Calculated properties

Calculations on CaSe₂ (Pa3̄, no. 205) with r2SCAN + SOC yield a valence-band spin splitting of 0.00 meV, a coefficient α of the SOC-induced valence-band spin splitting of 0.00 eV Å, a conduction-electron spin splitting of 0.00 meV and a conduction-band spin-splitting coefficient α of 0.00 eV Å.
Calculations on AlBeF₅ (C2/c, no. 15) with r2SCAN + SOC yield a valence-band spin splitting of 0.00 meV, a coefficient α of the SOC-induced valence-band spin splitting of 0.00 eV Å, a conduction-electron spin splitting of 0.00 meV and a conduction-band spin-splitting coefficient α of 0.00 eV Å.
With r2SCAN + SOC, we obtain for PdRbAsS₄ (I4/mcm, no. 140) a valence-band spin splitting of 0.00 meV, a coefficient α of the SOC-induced valence-band spin splitting of 0.00 eV Å, a conduction-electron spin splitting of 0.00 meV and a conduction-band spin-splitting coefficient α of 0.00 eV Å.
With r2SCAN + SOC, we obtain for NaCu2PSe4 (I-42m) a valence-band spin splitting of 4 meV, a coefficient α of the SOC-induced valence-band spin splitting of 0.12 eV Å and a conduction-electron spin splitting of 0.00 meV.
Calculations on K2MgMo2O8·2H2O (P-1) with r2SCAN + SOC yield a valence-band spin splitting of 0.00 meV, a coefficient α of the SOC-induced valence-band spin splitting of 0.00 eV Å, a conduction-electron spin splitting of 0.00 meV and a conduction-band spin-splitting coefficient α of 0.00 eV Å.
With r2SCAN + SOC, we obtain for BaAsS₂ (C2, no. 5) a valence-band spin splitting of 3 meV, a coefficient α of the SOC-induced valence-band spin splitting of 0.06 eV Å, a conduction-electron spin splitting of 0.00 meV and a conduction-band spin-splitting coefficient α of 0.15 eV Å.
Calculations on LuLiFr₂I₆ (Fm3̄m, no. 225) with r2SCAN + SOC yield a valence-band spin splitting of 0.00 meV, a coefficient α of the SOC-induced valence-band spin splitting of 0.00 eV Å, a conduction-electron spin splitting of 0.00 meV and a conduction-band spin-splitting coefficient α of 0.00 eV Å.
With r2SCAN + SOC, we obtain for UPbNa₂O₆ (R3, no. 146) a valence-band spin splitting of 12 meV, a coefficient α of the SOC-induced valence-band spin splitting of 0.16 eV Å, a conduction-electron spin splitting of 7 meV and a conduction-band spin-splitting coefficient α of 0.08 eV Å.
Calculations on C₁₃H₁₇NOS (P1̄, no. 2) with r2SCAN + SOC yield a valence-band spin splitting of 0.00 meV, a coefficient α of the SOC-induced valence-band spin splitting of 0.00 eV Å, a conduction-electron spin splitting of 0.00 meV and a conduction-band spin-splitting coefficient α of 0.00 eV Å.
With r2SCAN + SOC, we obtain for HfGaBiO₅ (C2/c, no. 15) a valence-band spin splitting of 0.00 meV, a coefficient α of the SOC-induced valence-band spin splitting of 0.00 eV Å, a conduction-electron spin splitting of 0.00 meV and a conduction-band spin-splitting coefficient α of 0.00 eV Å.
With r2SCAN + SOC, we obtain for barium yttrium niobate (Ba₂YNbO₆) (Pn3̄, no. 201) a valence-band spin splitting of 0.00 meV, a coefficient α of the SOC-induced valence-band spin splitting of 0.00 eV Å, a conduction-electron spin splitting of 0.00 meV and a conduction-band spin-splitting coefficient α of 0.00 eV Å.
With r2SCAN + SOC, we obtain for Mg₃S₂O₁₀H₂ (P4₃2₁2, no. 96) a valence-band spin splitting of 0.00 meV and a conduction-electron spin splitting of 0.00 meV.
With r2SCAN + SOC, we obtain for In₄HgI₂Cl₂ (C2/m, no. 12) a valence-band spin splitting of 0.00 meV, a coefficient α of the SOC-induced valence-band spin splitting of 0.00 eV Å, a conduction-electron spin splitting of 0.00 meV and a conduction-band spin-splitting coefficient α of 0.00 eV Å.
With r2SCAN + SOC, we obtain for GaScAg₂S₄ (I4̄, no. 82) a valence-band spin splitting of 8 meV and a conduction-electron spin splitting of 0.00 meV.
Calculations on KLaSiSe4 (P21) with r2SCAN + SOC yield a valence-band spin splitting of 9 meV, a coefficient α of the SOC-induced valence-band spin splitting of 0.12 eV Å and a conduction-electron spin splitting of 3 meV.
Calculations on Rb2KNaBr4 (P2/m) with r2SCAN + SOC yield a valence-band spin splitting of 0.00 meV, a coefficient α of the SOC-induced valence-band spin splitting of 0.00 eV Å, a conduction-electron spin splitting of 0.00 meV and a conduction-band spin-splitting coefficient α of 0.00 eV Å.
With r2SCAN + SOC, we obtain for V₃Ba₅O₁₂F apatite a valence-band spin splitting of 0.00 meV, a coefficient α of the SOC-induced valence-band spin splitting of 0.00 eV Å, a conduction-electron spin splitting of 0.00 meV and a conduction-band spin-splitting coefficient α of 0.00 eV Å.
Calculations on lanthanum(III) formate (La(HCO₂)₃) (R3m, no. 160) with r2SCAN + SOC yield a valence-band spin splitting of 3 meV, a conduction-electron spin splitting of 0.00 meV and a conduction-band spin-splitting coefficient α of 0.06 eV Å.
Calculations on PtBa₆S₅ (C2/m, no. 12) with r2SCAN + SOC yield a valence-band spin splitting of 0.00 meV, a coefficient α of the SOC-induced valence-band spin splitting of 0.00 eV Å, a conduction-electron spin splitting of 0.00 meV and a conduction-band spin-splitting coefficient α of 0.00 eV Å.
With r2SCAN + SOC, we obtain for MgIn2GeN4 (I-42m) a valence-band spin splitting of 0.00 meV and a conduction-electron spin splitting of 0.00 meV.
Calculations on yttrium oxyorthogermanate (Y₂GeO₅) (Pnma, no. 62) with r2SCAN + SOC yield a valence-band spin splitting of 0.00 meV, a coefficient α of the SOC-induced valence-band spin splitting of 0.00 eV Å, a conduction-electron spin splitting of 0.00 meV and a conduction-band spin-splitting coefficient α of 0.00 eV Å.
Calculations on KTaSiO5 (C2/c) with r2SCAN + SOC yield a valence-band spin splitting of 0.00 meV, a coefficient α of the SOC-induced valence-band spin splitting of 0.00 eV Å, a conduction-electron spin splitting of 0.00 meV and a conduction-band spin-splitting coefficient α of 0.00 eV Å.
Calculations on C12H12O7 (P-1) with r2SCAN + SOC yield a valence-band spin splitting of 0.00 meV, a coefficient α of the SOC-induced valence-band spin splitting of 0.00 eV Å, a conduction-electron spin splitting of 0.00 meV and a conduction-band spin-splitting coefficient α of 0.00 eV Å.
With r2SCAN + SOC, we obtain for Li4SrP2 (R-3m) a valence-band spin splitting of 0.00 meV, a coefficient α of the SOC-induced valence-band spin splitting of 0.00 eV Å, a conduction-electron spin splitting of 0.00 meV and a conduction-band spin-splitting coefficient α of 0.00 eV Å.